- Al$_{7}$Ni$_{3}$Yb$_{6}$O$_{24}$ [R$\bar{3}$c, #167]: r2SCAN+U volume per atom 10.7 Å³/atom
- OsFeSr$_{2}$O$_{6}$ [P$\bar{1}$, #2]: PBE+U formation energy per atom -2.21 eV atom⁻¹
- AuCsTe [Cmcm, #63]: DFT-r2SCAN calculated band gap 1.96 eV
- Cr$_{2}$F$_{5}$ [C2/m, #12]: r2SCAN+U calculated E$_{g}$^dir 2.55 eV
- defect chalcopyrite Ga$_{2}$CdS$_{4}$: DFT-r2SCAN ε$_{elec}$ from r2SCAN 5.36 [experimental value: electronic permittivity = 6.2 (along c, 300 K)]
- LuAlB$_{2}$O$_{6}$ [R$\bar{3}$, #148]: a fit to the RPA's screening (on r2SCAN's bands) inverse range of the dielectric screening 1.52 Å⁻¹
- CsZnSb2 [P4/nmm]: r2SCAN+rVV10 net magnetization 0.00 μB/atom
- Na2Sr2(O2)3 [I213]: DFT-r2SCAN net magnetization 0.00 μB/atom
- Pt$_{3}$Ni$_{3}$Fe$_{2}$ [R$\bar{3}$m, #166]: DFT-r2SCAN volume per atom 13.1 Å³/atom
- SbNS$_{2}$F$_{6}$ [C2/m, #12]: r2SCAN+rVV10 formation energy per atom -1.66 eV atom⁻¹
- MgH$_{5}$B [P6$_{1}$, #169]: DFT-r2SCAN calculated density 0.76 g/cm3, formation energy ΔE$_{cp}$ relative to the most competing phases 28 meV per atom, cohesive energy 3.02 eV atom⁻¹
- NiCuF$_{6}$ [P$\bar{1}$, #2]: r2SCAN+U calculated density 4.56 g/cm3, formation energy ΔE$_{cp}$ relative to the most competing phases 27 meV per atom
- CuCsF$_{6}$ [Pnnm, #58]: DFT-r2SCAN volume per atom 17.0 Å³/atom
- Co2SeCl2 [I-4m2]: DFT-r2SCAN calculated density 3.78 g/cm3, formation energy ΔE$_{cp}$ relative to the most competing phases 41 meV per atom, cohesive energy 3.61 eV atom⁻¹
- Na3As [P63/mmc]: DFT-r2SCAN formation energy per atom -0.55 eV atom⁻¹ [experimental value: formation enthalpy = -205 kJ/mol, or -0.531 eV/atom (single crystal, 298.15 K)]
- CaBi2SeS3 [R3m]: DD-r2SCANH with spin-orbit coupling offset of the lowest direct gap above the band gap computed with DD-r²SCANH 0.00 eV